DFT results

compound & space group & system & theory & remark & result \\
\hline
SiClF2_ad → SiClF_ad + F_ad on RhSi(011) (MnP-type, Si-terminated, axes b < a < c) & - & - & harmonic transition-state theory on r2SCAN+rVV10//rev-vdW-DF2 & the same calculation in rev-vdW-DF2 missed its lab check on barriers & log10 of the forward rate constant in s⁻¹ (200 °C) 9.6; log10 of the forward rate constant in s⁻¹ (300 °C) 10.1; log10 of the forward rate constant in s⁻¹ (400 °C) 10.4; log10 of the backward rate constant in s⁻¹ (300 °C, per site at unit coverages) 7.0 \\
the reaction CH3C(O)CHCCH* → CH3CCHCCH* + O* on Al/Ir-terminated IrAl(110) & - & - & rev-vdW-DF2 & this method missed its lab check & activation barrier from the adsorbed reactant 1.04 eV \\
Si(100)-(2×1) with one OH and one H on each dimer, all OH on the same side of the dimer row, after replacing 3.4 OH per nm² by Cl & - & removal of one surface atom as SiCl2(g), 1.18 nm² cell & HSE06//r2SCAN+rVV10 & not checked against measurements; an upper bound & removal energy (at the easiest site found, with any ligands taken from the surface) 5.36 eV \\
alpha-Al2O3 & #167 & nitrogen substitutional on oxygen (NO), charge +5, N relaxed off the site, like an interstitial beside a vacancy, no free-carrier scattering, 1e20 defects/cm³, averaged over directions & PBEsol (partly with r2SCAN force constants) + T-matrix and Boltzmann transport & the same calculation in r2SCAN missed its lab check on dopants that give free carriers; the defect's scattering is probably a little low & lattice thermal conductivity at 300 K (free paths limited by boundaries to 20 nm) 8.73 W/(m K); lattice thermal conductivity at 300 K (free paths limited by boundaries to 100 nm) 13.0 W/(m K); lattice thermal conductivity at 300 K (free paths limited by boundaries to 1000 nm) 19.1 W/(m K) \\
hydroxylated β-Ga2O3(010) slab with initial terminal and bridging OH densities of 5.8 and 5.8 nm⁻², respectively, and Br in place of 2.9 OH per nm² & - & 1.37 nm² cell & rev-vdW-DF2//r2SCAN+rVV10 & - & shift of the vacuum level from the unmodified surface (against the potential deep in the slab) 0.85 eV \\
an isolated pair of neutral Sc and Sr atoms & - & lowest electronic state found, spin-unrestricted & scalar-relativistic MP2 & unlike r2SCAN's & net number of unpaired spins (0.7 Å apart) 1; net number of unpaired spins (0.8 Å apart) 1; net number of unpaired spins (1.8 Å apart) 1 \\
monoclinic HfO2 & #14 & scandium substitutional on hafnium (ScHf), charge -1, atom: Hf with 7 O at 2.02 to 2.27 Å, 3.3 Å from the defect & r2SCAN ΔSCF & such values missed their lab check, which had only other elements; the frozen core may make Hf's shifts 10 to 20% too large & core-level Hf 4f binding-energy shift (relative to the perfect crystal) -0.28 eV; initial-state part of the Hf 4f shift (relative to the perfect crystal) -0.28 eV; final-state (screening) part of the Hf 4f shift (relative to the perfect crystal) 0.00 eV \\
4H-SiC(000-1) with one C–H bond at every outermost C atom & - & band of the C-H stretch of CH bonded to three Si (12 modes per cell), 1.0 nm² cell & r2SCAN+rVV10 & not checked against measurements & infrared intensity (per cell, field normal to the surface) 31 km/mol \\
La2Si2O7 (amorphous) & - & reaction Si-O + H2O → Si-OH + H-O of one molecule with one Si-O bond, at one 1.61 Å bond picked for a low transition state, with the attacked Si bonded to 4 O, and the leaving O to 1 Si and 2 La at angles of 115° and 144° to the bond, with the molecule beside it, before it reacts & r2SCAN+rVV10 & a learned potential made the glass; other bonds change too & distance from the attacked Si to the leaving O 1.60 Å; distance from the attacked Si to the molecule's O 3.01 Å; distance from the molecule's O to the transferred H 1.02 Å; distance from the leaving O to the transferred H 1.55 Å \\
polar orthorhombic (Pca21) Hf0.5Zr0.5O2 with Ce on 25% of the cation sites & - & stress-free, one quasi-random Hf12Zr12Ce8O64 cell, single domain, axis 1 the long one and 3 along the polarization as counted from fluorite & HSE06 & not checked against measurements; the polar phase is strongly distorted & piezoelectric constant d31 -2.5 pm/V; piezoelectric constant d32 -1.7 pm/V; piezoelectric constant d15 -2.8 pm/V; piezoelectric constant d24 8.2 pm/V \\
conversion of Pt(PF3)4(g) + SiH4(g) into PtSi(s) + 4 PF3(g) + 2 H2(g) & - & - & optB88-vdW//rev-vdW-DF2 & this method missed its lab check, putting depositions too far uphill & electronic reaction energy 0.26 eV; reaction free energy with each gas at 1 bar (200 °C) -2.81 eV; reaction free energy with each gas at 1 bar (300 °C) -3.38 eV; reaction free energy with each gas at 1 bar (400 °C) -3.94 eV \\
the reaction SiCl3OCH3* → CH3O* + SiCl3* on Si-terminated NbSi2(10-12) & - & - & RPBE//rev-vdW-DF2 & DFT didn't follow the whole path & energy of the transition state relative to the gas-phase reactant 1.09 eV \\
gas-phase dissociative electron attachment e⁻ + n-C3F7OCF=CF2 → CF3CFCF2OCFCF2 + F⁻ & - & parent molecule: perfluoro(propyl vinyl ether) & B2GP-PLYP-D3(BJ)//ωB97X-D3(BJ) & not checked against measurements & thermochemical threshold energy at 0 K 1.53 eV \\
reaction Cu(Me-amd)* → Cu(CH3NC(CH3)NCH2)* + H* on Al-terminated θ-CuAl2(001) & - & Me-amd: N,N'-dimethylacetamidinate & rev-vdW-DF2 & this method missed its lab check; the surface itself rearranges & activation barrier from the adsorbed reactant 0.68 eV; energy of the transition state relative to the gas-phase reactant -3.74 eV \\
the reaction N(CH3)2* → CH3NCH2* + H* on Mo(321) & - & - & harmonic transition-state theory on optB88-vdW//rev-vdW-DF2 & the same calculation in rev-vdW-DF2 missed its lab check on barriers & log10 of the forward rate constant in s⁻¹ (200 °C) 8.0; log10 of the forward rate constant in s⁻¹ (300 °C) 8.9; log10 of the forward rate constant in s⁻¹ (400 °C) 9.4; log10 of the backward rate constant in s⁻¹ (300 °C, per site at unit coverages) 5.8 \\
gaseous RuO2I2 & - & name: diiododioxoruthenium & ωB97M-V//ωB97X-D3(BJ) & - & I 5p share of the orbital emptied by vertical ionization 88 %; Ru 4d share of the orbital emptied by vertical ionization 7 %; O 2p share of the orbital emptied by vertical ionization 4 %; root-mean-square radius of the orbital emptied by vertical ionization 1.9 Å \\